First-principles data

Ga₂NP in P-6m2, #187, cell parameters taken from Al₂NP | RPBE | computed electronic band gap: 0.0 eV
Sc2TaNbO8 in I-4 | r²SCAN+rVV10 | effective mass of electrons: 2.38 m_e